Simulation summary

compound	symmetry	functional	net magnetic moment μ [μB per atom]
ScYSe<sub>2</sub>I<sub>2</sub>	#11	vdW-DF-cx	0.00